Calculated properties

A free-standing 1.75 nm thick (110) film of Rh (Fm-3m) (13 atomic layers) was studied in PBEsol on rescaled r²SCAN geometries (remark: functionals differ widely on its moments), where its largest local magnetic moment on any atom equals 0.00 μ_B. Within r²SCAN-D4//ωB97X-D3(BJ), the gas-phase dissociative ionization e⁻ + SnCl2(NH2)2 → SnCl2(NH2) + NH2⁺ + 2 e⁻ (remark: not checked against measurements) is found to have a 0 K thermochemical limit for the reaction of 13.82 eV. Se_{O} in monoclinic indium gallium zinc oxide (P2/m) (Ga and Zn ordered in rows, charge +1, spin 1/2, on the O site with 2 Ga and 2 Zn at a mean 2.03 Å, about Cs symmetry, nucleus: Ga with 3 O at 1.81 to 1.88 Å and 1 Se at 2.33 Å, 2.33 Å from the atom with the most spin, mean of 2 alike) was studied in r²SCAN on HSE06 geometries (remark: this charge is never the stable one; the sign means little, as η is near 1), where its e²qQ/h for ⁶⁹Ga equals 27.8 MHz. Within PBEsol on r²SCAN geometries, Znᵢ diffusion in cubic titanium monocarbide (Fm3̄m) (remark: not checked against measurements) is found to have an Em (3D) of 2.98 eV, a transition-state solution energy of Zn, highest saddle, vs. elemental bulk Zn of 8.62 eV, a relative energy of the true interstitial configuration, referenced to the most stable configuration with the atom on a host site of 1.25 eV and an interstitial migration energy Em along a path that never takes a substitutional site of 1.73 eV. the aqueous equilibrium [TiO(C2H4O2)(H2O)4]²⁺ ⇌ [TiO(C2H3O2)(H2O)4]⁺ + H⁺ (ligand, in any protonation state: acetate) was studied in ωB97M-V/SMD//B3LYP-D4 with 12 explicit outer waters (remark: this method missed its lab check; the method's mean absolute error on like measurements is 1.6 log units), where its ionisation constant pKa at 25 °C equals -2.5 and its standard Gibbs energy of reaction (ΔrG°) at 25 °C equals -14.0 kJ mol⁻¹. Within ωB97M-V/SMD//B3LYP-D4 with no outer waters, the aqueous conversion of [Co(NO3)(OH)(H2O)4] (octahedral, quartet, ligand bound by 1 O) to [Co(NO3)(OH)(H2O)3] (octahedral, quartet, ligand bound by 2 O) (balanced by liquid water; ligand, in any protonation state: nitrate) (remark: not checked against measurements) is found to have a standard Gibbs free energy change at 25 °C of -5.7 kJ mol⁻¹. Within r²SCAN+rVV10, a short-circuited ZrN(111)/Al₀.₆₇Sc₀.₃₃N(0001)/ZrN(111) capacitor with a wurtzite film and Zr-terminated electrodes (8 cation layers thick, ordered alloy with zigzag minority-cation chains, rocksalt ZrN strained to match the film, abrupt interfaces, single domain, layers numbered from the interface the polarization points away from) (remark: not checked against measurements) is found to have an out-of-plane polar off-centering of cations relative to anions in cation plane 7 of 0.48 Å and an out-of-plane polar off-centering of cations relative to anions in cation plane 8 of 0.45 Å. Within PBE0-D3(BJ), gaseous SbMe is found to have a Sb-C bond length (central atom to ligand) of 2.163 Å, an IAO partial charge of the central Sb atom of 0.21 e and a QTAIM atomic charge q(Sb) at the central atom of 0.33 e. Within r²SCAN+rVV10//rev-vdW-DF2, *CCN → *C2 + *N on t-WSi₂(112) (tetragonal phase, Si-terminated) (remark: not checked against measurements) is found to have a reaction energy for separately adsorbed reactants and products of 0.45 eV. The etch step CHF3(g) → CHF (on 3 Ti) + 2 F (each on 3 Ti) (CHF3 breaking its C-F bond) on adsorbate-free Ti(0001) (cell area 1.19 nm²) was studied in rev-vdW-DF2//r²SCAN+rVV10 (remark: not checked against measurements; its electronic state is in doubt; r2SCAN+rVV10's magnetism here may be an artefact), where its adsorption energy before reaction (negative if bound) equals -0.17 eV and its energy change from the separated reactants to the product equals -6.83 eV. Within r²SCAN-D4//ωB97X-D3(BJ), the gas-phase dissociative ionization e⁻ + LuMe → Lu + CH3⁺ + 2 e⁻ (remark: not checked against measurements; an atom's spin-orbit lowering may be too small) is found to have a 0 K thermochemical limit for the reaction of 13.07 eV. the gas-phase reaction ZnClBr → ZnCl + Br was studied in r²SCAN-D4//PBE0-D3(BJ), where its enthalpy of bond dissociation at 298 K equals 374.2 kJ mol⁻¹. Within r²SCAN+rVV10//rev-vdW-DF2, the elementary step CH₂CH₂CCCHCHC* + * → CHCH₂CCCHCHC* + H* on Ir(211) (remark: the same calculation in rev-vdW-DF2 missed its lab check) is found to have a forward activation barrier from the adsorbed reactant of 0.32 eV. A free-standing 0.8 nm diameter [110] nanowire of cubic AlPt (P2₁3) (wire stoichiometry Al₁₂Pt₁₂, 24 atoms in the 1D unit cell) was studied in PBEsol on rescaled r²SCAN geometries (remark: this method missed its lab check on elements' work functions), where its Φ equals 4.72 eV. gaseous PtCl (name: platinum monochloride) was studied in ωB97M-V//ωB97X-D3(BJ) (remark: not checked against measurements; includes a large, rough spin-orbit shift), where its IE_ad equals 9.57 eV. Within RPBE//r²SCAN+rVV10, the etch step (*O)2SiF2 + H2S(g) → (*O)SiF2(SH) + *OH (H2S breaking the Si-O back bond) on α-quartz SiO2(0001) with 9.7 geminal silanols per nm² (1.44 nm² cell) (remark: not checked against measurements) is found to have a reactant adsorption energy (negative if bound) of -0.15 eV and an E_rxn (product minus isolated reactants) of 1.09 eV. two-step thermal ALD of Mo on Mo(110), with a Mo(CO)₆ dose followed by a 1,3-cyclohexadiene dose (doses: 10 Pa for 2 s then 100 Pa for 10 s, with 5 s purges, chd: 1,3-cyclohexadiene) was studied in a mean-field microkinetic model on r²SCAN+rVV10//rev-vdW-DF2 (worse than guessing on published processes) (remark: this model missed its lab check; the model has no sink for the precursor's carbon, so any that stays limits growth; saturation is unsure, as dense layers rebuild the surface; unlimited, CVD-like growth from an endless supply of gas, with solid C favoured; the precursor alone deposits more if its residues can form a compound), where its net growth per cycle of molybdenum at a deposition temperature of 400 °C equals 10000 atoms/nm². A Mo atom (in Cl3MoO; bonded to O and 3 Cl, and to 3 Al of the surface) of the adsorbed product of the step MoOCl4 → MoOCl3* + Cl* on bare Al(111) (coverage 0.91 per nm²) was studied in r²SCAN ΔSCF on r²SCAN+rVV10 geometries (remark: its lab check passed, but had no case like this; its calibration, in a metal, may not carry over; the product may have lower forms; less sure for a transition metal in a compound), where its BE(Mo 3d5/2) relative to the Fermi edge with single-line experimental calibration equals 228.78 eV. Within rev-vdW-DF2, the reaction cyclo[C(CH2CH3)CH2CH2CH2CH]* → cyclo[C(CH2CH3)CH2CH2CHCH]* + H* on Ru(0001) (remark: this method missed its lab check) is found to have a forward activation barrier from the adsorbed reactant of 0.23 eV and an ETS − E(gas-phase reactant) of -1.37 eV. Within PBEsol + Landauer transport, Cu substituting for Al at the asymmetric 31° grain boundary (-5 -3 4)/(-3 2 1) in θ-CuAl2 (7.25 antisites per square nanometer, most stable of the structures examined) (remark: the same calculation in r2SCAN missed its lab check on pure metals' clean boundaries; includes any change in the boundary's own structure; may depend on the cell's size) is found to have an excess specific resistance relative to the clean boundary of 0.313 fΩ m². The reaction Si-O + HF → Si-F + H-O of one molecule with one Si-O bond in H-free amorphous silicon oxycarbide with 9 at.% C (Si₄₂C₁₀O₆₄ model) (for one 1.7 Å Si–O bond selected for low transition-state energy, attacked Si coordinated by 3 O and 1 C, leaving O by 2 Si, Si–O–Si angle 125°) was studied in r²SCAN+rVV10 (remark: this method missed its lab check on reaction energies; the glass is a bond-switching model), where its Gibbs free energy of reaction at 25 °C with each gas at 1 bar equals -1.35 eV, its Gibbs free energy of reaction at 400 °C with each gas at 1 bar equals -0.80 eV and its Gibbs free energy of reaction at 900 °C with each gas at 1 bar equals -0.09 eV. Within r²SCAN+rVV10, oxygen-deficient Al-doped rutile TiO₂ (2 Ti-site Al and 1 O vacancy in 8 f.u.) (lowest-energy configuration found, (101) film coherently strained to SnO₂, space group P1) (remark: not checked against measurements) is found to have a relative contribution of O orbitals to the VB edge of 0.96, a fraction of Ti character at the bottom of the conduction band of 0.89 and a fraction of O character at the bottom of the conduction band of 0.09. Within DFT-PBEsol, Mn segregant at the Ta-terminated Mo(110)/WC-type TaN(0001) coincidence interface (one solute atom per 1.05 nm², with TaN strained 1.4% and -0.7% to fit a 15:14 surface-cell match at 0.4° rotation) (remark: the same calculation in r2SCAN missed its lab check; an idealized interface, with no sites tried inside the TaN) is found to have a ΔW_sep per solute atom (Rice-Wang), solute on the Mo fracture surface, negative for embrittlement of -0.20 eV. An In atom (bonded to 6 O at 2.08 to 2.31 Å) in amorphous oxide of In and Zn in the atomic ratio 5:1 (pristine structure from quench run 2) was studied in HSE06 on r²SCAN geometries (remark: such values missed their lab check, which had only other elements; a learned potential made the glass), where its ¹¹⁵In C_Q equals -302 MHz.